First-principles data

compound, space group, system, method, static k value
AlAgO2, P63/mmc, (11-20)-plane biaxial strain: -0.75%, r2SCAN+D3(BJ), 10